Calculated properties

Task: estimate the r²SCAN+rVV10 result for the reaction Si-O + H2O → Si-OH + H-O of one molecule with one Si-O bond in OSG (SiCOH) with one methyl group per Si atom (modeled as Si22C22O33H66) (at one 1.65 Å bond picked for a low transition state and for a low product, with the attacked Si bonded to 3 O and 1 C, and the leaving O to 2 Si at an angle of 128° to the bond) (remark: not checked against measurements; the glass is a bond-switching model).
Answer: pre-reactive complex energy relative to the separated reactants (free molecule and empty glass) -0.45 eV

Q: What does r²SCAN+rVV10 give for zinc blende Al0.83Sc0.17N with Gd on 2.08% of the cation sites (stress-free, one quasi-random Al39Sc8GdN48 cell)?
A: The average volume per cation is 22.30 Å^3.

Q: What does PBEsol on HSE06 geometries give for C on O's site next to a vacancy of O in beta-Ga2O3 [C2/m] (charge +1, spin 1/2, on the O site with 3 Ga at a mean 1.91 Å and the O site with 4 Ga at a mean 2.01 Å, about Cs symmetry, nucleus: O with 4 Ga at 1.87 to 2.18 Å, 2.83 Å from the atom with the most spin, mean of 2 alike) (remark: this charge is never the stable one)?
A: The ¹⁷O hyperfine coupling (Axx + Ayy + Azz)/3 is -8.03 MHz, the uniaxial hyperfine constant b of the oxygen-17 nucleus (A∥ = a + 2b) is -3.20 MHz and the Voronoi spin population of the atom is 0.020 electrons.

Q: What does rev-vdW-DF2//r²SCAN+rVV10 give for RuO4 adsorbed on amorphous SiO2 with 4.1 × 10¹⁴ F atoms/cm² (1.45 nm² cell) (remark: not checked against measurements; one patch of a glass that a learned potential made; the slab has a lower form)?
A: The E_ads of the molecule (negative = bound) is -0.40 eV.

Task: estimate the transition-state theory on r²SCAN+rVV10 result for the reaction O-[C3H9Si]* + Hf(MeCp)2Me2 → O-Hf(MeCp)2Me* + [C3H9Si]Me (Hf(MeCp)2Me2 = dimethylbis(methylcyclopentadienyl)hafnium) at a full inhibitor layer of (dimethylamino)trimethylsilane (bound by SiMe3(NMe2) + H* → SiC3H9* + C2H7N; 2.5 per nm²) on amorphous HfO2 surface with an OH density of 6.7 nm⁻² (1.19 nm² cell, gas at 10 Pa) (remark: not checked against measurements; from a constrained structure, not a true saddle; one patch of a glass that a learned potential made; with estimated vibrations).
Answer: log10 of the frequency factor for reaction of the adsorbed molecule in s⁻¹ at 250 °C 11.3 and log10 of the first-order rate constant for reaction of the adsorbed species, in s⁻¹, at 250 °C -24.6

Task: estimate the r²SCAN-D4//ωB97X-D3(BJ) result for the electron-induced heterolysis Sn(SH)4 → Sn(SH)3⁺ + SH⁻ in the gas phase (remark: not checked against measurements).
Answer: thermochemical onset at 0 K 7.81 eV

Q: What does DFT-r2SCAN give for the Cl dopant at the O site of amorphous Ga-Zn-O with cation ratio Ga:Zn = 2:1 (at an O site originally bonded to Ga at 1.86 Å, Ga at 1.92 Å, Ga at 2.02 Å, Fermi level at the conduction band minimum, against ½Cl2 and ½O2) (remark: a learned potential made the glass; not checked against measurements; one site in one model)?
A: The formation energy of the defect in the +1 charge state is 2.02 eV and the formation energy of the defect in the -1 charge state is 2.60 eV.

Task: estimate the ωB97X-D3(BJ) result for gaseous P(SiH3)3⁺ (doublet, cation of: tris(silyl)phosphine).
Answer: net atomic charge of phosphorus in the Hirshfeld scheme 0.11 e, Hirshfeld charge on each silyl ligand 0.30 e, integrated spin density on the P atom (Hirshfeld partitioning) 0.76 and Hirshfeld spin population on each silyl ligand 0.08

Q: What does r²SCAN + transition-state theory give for oxygen vacancy in amorphous In–Ga–Zn–O (In:Ga:Zn = 5:1:3) (168-atom sample no. 4) (remark: a learned potential made the glass; not checked against measurements; corrected for the glass's own relaxation)?
A: The Arrhenius activation energy of the defect diffusivity (q = +2, 100–400 °C) is 1.71 eV and the log10 of the frequency factor D0 for diffusion in cm²/s, charge +2, 100–400 °C is -1.2.

Q: What does DFT-HSE06 give for freestanding 1T-HfSe2 monolayer with one Au adatom (remark: such sites, shapes and spins missed their lab check)?
A: The total spin magnetization for charge state +1 is 0.0 μ_B, the dNN(Au–Se), q = +1 is 2.38 Å, the vertical height of Au above the outermost atomic layer of the monolayer, charge state +1 is 0.62 Å, the atomic charge of Au by Bader partitioning, total charge +1 is -0.10 e, the total spin magnetization for charge state 0 is 1 μ_B and the dNN(Au–Se), q = 0 is 2.51 Å.

Q: What does a collision-limit estimate on ωB97M-V//PBE0-D3(BJ) give for the gas-phase reaction SnCl3(OEt) → SnCl3 + OEt (remark: not checked against measurements)?
A: The log₁₀ of the upper-bound high-pressure-limit rate coefficient in s⁻¹ at 200 °C is -13.2, the log₁₀ of the upper-bound high-pressure-limit rate coefficient in s⁻¹ at 300 °C is -7.5 and the log₁₀ of the upper-bound high-pressure-limit rate coefficient in s⁻¹ at 400 °C is -3.4.

Q: What does (RPA+rSE)@PBEsol//r²SCAN+rVV10 give for the reaction 1/2 H2(g) → H(surface) on initially bare InP(110), after adsorbing 16.3 H per nm² (1.47 nm² cell) (remark: r2SCAN+rVV10 missed its lab check on metals; a rebuilt layer, which a real surface needn't reach)?
A: The average reaction energy from zero to this coverage is 0.06 eV.

Task: estimate the RPBE//r²SCAN+rVV10 result for the etch step (*Si)SiCl3 + HCl(g) → *SiH + SiCl4(g) (HCl breaking the last Si-Si back bond; once the site has reacted with 2 HCl) on mono-H-terminated Si(111), one H per top-layer Si (1.15 nm² cell) (remark: r2SCAN+rVV10 missed its lab check on barriers; a higher saddle may lie on the way; other bonds change too).
Answer: ΔE‡ relative to the adsorbed state 2.04 eV, energy of the TS referenced to the separated reactants 2.08 eV, energy barrier of the back reaction from the adsorbed products 3.11 eV and effective activation energy Ea,eff (largest uphill climb from any state to a later one, desorption included) 2.08 eV

Task: estimate the one-shot HSE06 on r²SCAN+rVV10 orbitals and geometries result for a substrate-free ZrO2 film with a thickness of 8 cation layers, cut parallel to the (110) plane of the polar Pca21 crystal (polar axis c, bare) (remark: this method missed its lab check; the k-mesh can miss a band edge).
Answer: depth of the bulk valence band maximum below the average of the two surface vacuum levels 6.85 eV

Task: estimate the transition-state theory on r²SCAN+rVV10 result for the reaction O-H* + WCl5 → O-WCl4* + HCl at a full inhibitor layer of aniline (bound by aniline + OH* → C6H6N* + H2O; 4.5 per nm²) on amorphous Al2O3 surface with an OH density of 7.2 nm⁻² (1.11 nm² cell, gas at 10 Pa) (remark: not checked against measurements; from a constrained structure, not a true saddle; one patch of a glass that a learned potential made; the final products' energy is unknown; the slab has a lower form; with estimated vibrations).
Answer: log10 of the net rate per site in s⁻¹ at 250 °C, ignoring competing reactions -25.5, log10 of the net rate per site in s⁻¹ at 400 °C, ignoring competing reactions -20.0 and log10 of the net rate per site in s⁻¹ at 550 °C, ignoring competing reactions -16.4

Task: estimate the r²SCAN + T-matrix and Boltzmann transport result for Al on Ge's site in zinc-blende GeSi [F-43m] (ordered model, charge -1, no free-carrier scattering, 1e20 defects/cm³) (remark: this method missed its lab check on dopants that give free carriers; the real, disordered material conducts heat much less well).
Answer: decrease in the lattice contribution to the thermal conductivity at 300 K 32 % and additional thermal resistivity at 300 K 3.8 m K/kW

Task: estimate the RPBE//rev-vdW-DF2 result for atomic Si adsorbed on Ni/Si-terminated NiSi(111) precovered with 7.8 O per nm² (1.16 nm² cell) (remark: the same calculation in rev-vdW-DF2 missed its lab check on clean surfaces; the surface itself rearranges; the layer rearranges into a lower form than its reference; the layer has a lower arrangement that the search missed; the search may have missed a lower arrangement of the layer).
Answer: ΔEf [SiH4(g)/H2(g) reference] -0.66 eV and shift in adsorption energy vs. the clean surface (positive if weaker) -0.18 eV

Task: estimate the r²SCAN on HSE06 geometries result for H_i–Cl_C in 4H-silicon carbide (4H polytype, charge +1, spin 1/2, on the quasi-cubic site of C, about C1 symmetry, nucleus: Si with 3 C at 1.83 Å, 1 Cl at 2.51 Å and 2 Si at 2.61 to 2.62 Å, with the most spin) (remark: the isotropic part lacks core polarization).
Answer: Fermi-contact hyperfine coupling a for silicon-29 -160 MHz and A_dip(²⁹Si) (A∥ = A_iso + 2A_dip) -49.3 MHz

Q: What does ωB97M-V/SMD//B3LYP-D4 give for the rupture of the Si–N linkage upon OH⁻ attack on Si(NH2)2(OH)–NH2 (a molecular model of silicon nitride) in aqueous media (3 further explicit waters, etchant at 1 mol/L, associative path) (remark: this method missed its lab check)?
A: The ΔEel(separated reactants → product complex) is -106.0 kJ/mol.

Q: What does harmonic transition-state theory on optB88-vdW//rev-vdW-DF2 give for the reaction MoH2Cp2* + H* → MoH2(Cp)* + CpH* on Si-terminated tetragonal MoSi2(112) (remark: the same calculation in rev-vdW-DF2 missed its lab check on barriers; the path may rise further; only an estimate, as no saddle converged; further bonds break past the saddle)?
A: The log10 of the forward rate constant in s⁻¹ at 200 °C, per site at unit coverages is -3.9, the log10 of the forward rate constant in s⁻¹ at 300 °C, per site at unit coverages is -0.8, the log10 of the forward rate constant in s⁻¹ at 400 °C, per site at unit coverages is 1.4 and the log10 of the site-normalized backward rate constant in s⁻¹ at unit coverages, 300 °C is -12.2.

Task: estimate the DFT-r2SCAN result for an O atom (bonded to 3 In and 1 Zn; 3.69 Å from the defect) at interstitial H (charge -1; as H on metal; nearest metals Zn at 1.8 Å, In at 2.0 Å, Zn at 2.1 Å, Ga at 3.1 Å and Ga at 3.4 Å) in amorphous phase of InGaZnO4 (3 K/ps quench) (remark: not checked against measurements; a learned potential made the glass; usually not the lowest form at this charge; includes a lasting rearrangement of the glass; without the cell's charged background, about 0.2 eV higher per unit of positive charge; with the core hole its sign may differ).
Answer: initial-state O 1s core-level shift (CLS) from the mean O binding energy in the defect-free film 0.30 eV and initial-state O 1s core-level binding energy shift relative to the same atom in the defect-free structure -0.14 eV

Q: What does ωB97M-V//ωB97X-D3(BJ) give for the gas-phase dissociation MnCp(NH2) → MnCp + NH2 (remark: not checked against measurements)?
A: The BDE at 0 K is 3.39 eV.

Task: estimate the r²SCAN-D4//ωB97X-D3(BJ) result for the gas-phase dissociative ionization e⁻ + GeCl3(NEtMe) → GeCl2(NEtMe) + Cl⁺ + 2 e⁻ (remark: not checked against measurements).
Answer: thermochemical onset at 0 K 16.64 eV

Q: What does optB88-vdW//r²SCAN+rVV10 give for the reaction Hf(NEtMe)4 → Hf(NEtMe)3* + NEtMe* (Hf(NEtMe)4 = tetrakis(ethylmethylamido)hafnium) at a full inhibitor layer of bis(dimethylamino)dimethylsilane (bound by SiMe2(NMe2)2 → SiC6H17N2* + ½ H2; 1.9 per nm²), less one molecule per cell, on bare Ru(0001) surface (1.57 nm² cell) (remark: not checked against measurements; an unconfirmed saddle)?
A: The transition-state energy referenced to the reactants at infinite separation is 0.06 eV, the ΔE‡ (from the adsorbed state) is 1.64 eV and the ΔE‡ shift of the TS level by the inhibitor (inhibited − uninhibited, best site on each) is 2.38 eV.

Q: What does a collision-limit estimate on CCSD(T)//PBE0-D3(BJ) with Lindemann falloff give for the gas-phase reaction Cu(hfac)(vtms) → Cu(vtms) + hfac (hfac: hexafluoroacetylacetonate, vtms: vinyltrimethylsilane, SiC5H12) (remark: not checked against measurements)?
A: The decadic logarithm of the maximum rate coefficient in s⁻¹ at 300 °C in 100 Pa of N2 is -25.8.

Q: What does PBEsol ΔSCF on r²SCAN+rVV10 geometries give for a Si atom (bonded to O and 3 C) of intact adsorbed SiMe3(OMe) on pristine Rh(111) (coverage 1.01 per nm²) (remark: its lab check passed, but had no case like this; the hole is probably overscreened in this small cell)?
A: The Si 2p3/2 core-electron binding energy (CEBE) from EF on a scale anchored to one measured line is 100.91 eV.

Task: estimate the HISS result for an O vacancy plus 2 H near the a-SiO2/a-InGaZnO4 heterointerface, model 2 (1.2 Å into the amorphous InGaZnO4 from interface 1) (remark: one site in one model; one charge is only metastable; the passivant doesn't stay bonded at the defect; the defect moves or rebonds away from this site; includes a wider rearrangement of the stack; an unsure charge correction; the same calculation in HSE06 missed its lab check).
Answer: trap energy ET − EV for the +4/+3 transition, with respect to the a-InGaZnO4 valence band 6.07 eV

Q: What does B2GP-PLYP-D3(BJ)//ωB97X-D3(BJ) give for the gas-phase dissociative ionization e⁻ + NEtMe → NEt⁺ (rearranged) + CH3 + 2 e⁻ (parent molecule: ethylmethylaminyl radical) (remark: not checked against measurements)?
A: The thermochemical onset at 0 K is 9.94 eV.

Q: What does PW6B95-D3(BJ)//ωB97X-D3(BJ) give for the formation of CoH(CH3)(CO)2(NO) from Co(CO)2(NO) and CH4 by gas-phase oxidative addition (remark: the same calculation in ωB97M-V missed its lab check on activation energies; spin-contaminated)?
A: The ΔH‡(298 K) relative to separated reactants on the singlet surface is 134.9 kJ/mol.

Task: estimate the DFT (LDA) result for Ga/Ta co-doped tetragonal Hf0.5Zr0.5O2 (P42/nmc) with 12.5% Ga and 12.5% Ta on the cation sites (stress-free, one quasi-random Hf12Zr12Ga4Ta4O64 cell) (remark: not checked against measurements; the tetragonal cell is distorted, and is tetragonal only on average; the cell is held, and may deform if free).
Answer: average ion-clamped dielectric constant ε∞ 5.36

Task: estimate the transition-state theory on rev-vdW-DF2//r²SCAN+rVV10 result for bis(ethylcyclopentadienyl)ruthenium adsorbed on amorphous Si2N2O surface model with NH2, OH and NH groups at respective areal densities of 1.7, 3.4 and 3.4 nm⁻² (1.18 nm² cell) (remark: not checked against measurements; one patch of a glass that a learned potential made; the slab has a lower form).
Answer: activation energy for molecular desorption from the Arrhenius equation at 250 °C 0.72 eV, log10 of the molecular desorption rate constant in s⁻¹ at 150 °C 8.9, log10 of the molecular desorption rate constant in s⁻¹ at 250 °C 10.5, log10 of the molecular desorption rate constant in s⁻¹ at 350 °C 11.6 and log10 of the molecular desorption rate constant in s⁻¹ at 450 °C 12.4

Q: What does LAK on r²SCAN geometries give for an O atom (bonded to 1 Ga and 3 Zn; 3.34 Å from the defect) at interstitial H (charge -1; as a hydroxyl; nearest metals Zn at 2.4 Å, Zn at 2.4 Å, Zn at 2.6 Å, Zn at 2.7 Å and In at 2.7 Å) in a-InGaZnO (In:Ga:Zn = 1:3:6) (remark: such values missed their lab check; a learned potential made the glass; it may ionize in a larger cell; metals trap two of the electrons, and in HSE06 such forms are almost never as stable as charge +1)?
A: The ¹⁷O quadrupolar coupling constant C_Q is -1.65 MHz.